DFT results

Compound  System  Method  Remark  Mean polar off-centring of hafnium along the a axis [Å]  b component of the average Hf polar displacement [Å]  Mean Hf polar displacement along the c axis [Å]
perovskite (SrHfO3)_8 cell with 1 Sr missing and Ta occupying 2 of the Hf positions  most favorable arrangement found, cell and ions relaxed, space group P1, referred to pseudo-cubic axes a ≤ b ≤ c  LDA  not checked against measurements; includes local shifts around the defects  0.002  0.007  0.021